Calculated properties

Task: estimate the transition-state theory on rev-vdW-DF2//r2SCAN+rVV10 result for the reaction W(CO)6 → W(CO)5* + CO* at a full inhibitor layer of aniline (bound by aniline → C6H6N* + ½ H2; 4.5 per nm²) on bare TiN(100) (1.78 nm² cell, gas at 10 Pa) (remark: not checked against measurements; an unconfirmed saddle; with estimated vibrations).
Answer: log10 of the reverse rate constant in s⁻¹ (250 °C) 3.1

Q: What does transition-state theory on rev-vdW-DF2//r2SCAN+rVV10 give for the reaction Hf(NMe2)4 → C8H23HfN4* + H* (by C-H scission; Hf(NMe2)4 = tetrakis(dimethylamido)hafnium) at a full inhibitor layer of butanal (bound by butanal → C4H7O* + ½ H2; 5.4 per nm²) on bare (111) face of platinum (1.67 nm² slab cell, gas phase at 10 Pa) (remark: not checked against measurements; a product has no bond to the surface, and might desorb; an unconfirmed saddle; the inhibitors move aside, over an unknown barrier; the reference layer relaxed to a lower form; with estimated vibrations)?
A: The log10 of the reverse rate constant in s⁻¹ (250 °C) is 7.4.

Task: estimate the transition-state theory on ωB97M-V//r2SCAN+rVV10 result for the reaction [C2H5O]* + Hf(NEtMe)4 → NEtMe* + [C2H5O]Hf(NEtMe)3 (Hf(NEtMe)4 = tetrakis(ethylmethylamido)hafnium) at a full inhibitor layer of ethanol (bound by EtOH + OH* → C2H5O* + H2O; 5.9 per nm²) on a-HfO<sub>2</sub> with a surface OH coverage of 6.7 per nm² (1.19 nm² slab cell, gas phase at 10 Pa) (remark: not checked against measurements; from a constrained structure, not a true saddle; one patch of a glass that a learned potential made; with estimated vibrations).
Answer: log10 of the reverse rate constant in s⁻¹ (250 °C) -6.3 and log10 of the reaction probability per collision (250 °C) -27.2

Q: What does transition-state theory on optB88-vdW//r2SCAN+rVV10 give for the reaction C9H13O3Si* + H2O → SiPh(OMe)3 + OH* at a full inhibitor layer of trimethoxy(phenyl)silane (bound by SiPh(OMe)3 → SiC9H13O3* + ½ H2; 1.3 per nm²) on bare (110) face of tungsten (1.48 nm² slab cell, gas phase at 10 Pa) (remark: r2SCAN+rVV10 missed its lab check on layers' densities and losses; a higher saddle may lie on the way; crowded by its periodic images; some of the layer's molecules broke further as it was packed)?
A: The log10 of the reverse rate constant in s⁻¹ (250 °C) is -0.4 and the log10 of the reaction probability per collision (250 °C) is -10.3.

Task: estimate the transition-state theory on rev-vdW-DF2//r2SCAN+rVV10 result for the reaction C4H11OSi* → CH2* + C3H9OSi* at a full inhibitor layer of methoxytrimethylsilane (bound by SiMe3(OMe) → SiC4H11O* + ½ H2; 2.5 per nm²) on bare Ru(0001) (1.57 nm² cell) (remark: r2SCAN+rVV10 missed its lab check on layers' densities and losses; an unconfirmed saddle; some of the layer's molecules broke further as it was packed; the products may lie far above their lowest places; with estimated vibrations).
Answer: log10 of the reverse rate constant in s⁻¹ (250 °C) 5.8

Q: What does transition-state theory on r2SCAN+rVV10 give for the reaction N-H* + Ru(EtCp)2 → N-Ru(EtCp)* + EtCpH (Ru(EtCp)2 = bis(ethylcyclopentadienyl)ruthenium) on θ-TaN(0001), with a full layer of NH in the places of the next N (0.89 nm² cell, gas at 10 Pa) (remark: this method missed its lab check on sticking probabilities; a structure isn't fully relaxed; crowded by its periodic images; its electronic state is in doubt)?
A: The log10 of the reverse rate constant in s⁻¹ (250 °C) is -2.3.

Task: estimate the transition-state theory on r2SCAN+rVV10 result for the reaction Ru(EtCp)2 → C14H17Ru* + H* (by C-H scission; Ru(EtCp)2 = bis(ethylcyclopentadienyl)ruthenium) at a full inhibitor layer of (dimethylamino)trimethylsilane (bound by SiMe3(NMe2) → SiC5H14N* + ½ H2; 2.0 per nm²), less one molecule per cell, on bare (100) face of copper (1.01 nm² slab cell, gas phase at 10 Pa) (remark: not checked against measurements; with estimated vibrations).
Answer: log10 of the reverse rate constant in s⁻¹ (250 °C) 4.9 and log10 of the reaction probability per collision (250 °C) -3.7

Q: What does transition-state theory on optB88-vdW//r2SCAN+rVV10 give for the reaction Ru(cymene)(chd) → C16H21Ru* + H* (by C-H scission; Ru(cymene)(chd) = (1,3-cyclohexadiene)(p-cymene)ruthenium) on bare (110) face of molybdenum (1.12 nm² slab cell, gas phase at 10 Pa) (remark: r2SCAN+rVV10 missed its lab check on sticking probabilities; crowded by its periodic images)?
A: The log10 of the reverse rate constant in s⁻¹ (250 °C) is 10.2 and the log10 of the reaction probability per collision (250 °C) is 0.0.